Calculated properties

| formula | symmetry | system | functional | result |
|---|---|---|---|---|
| trigonal Mn2ZnTe3 | P-3m1 | -1% [0001] uniaxial strain | DFT-PBEsol | D(E) averaged from about 0.2 eV below to about 0.2 eV above EF 0.505 states/eV per atom; spin polarization ratio near the Fermi energy -2.22 %; largest atomic spin magnetic moment 3.653 μ_B |
| rock-salt ScN | Fm-3m | -3.6% uniaxial strain along [110] | RPBE | D(E) averaged from about 0.2 eV below to about 0.2 eV above EF 0.022 states/eV per atom; energy relative to the unstrained structure 18.66 meV/atom; uniaxial tensile stress (negative in compression) -14.19 GPa |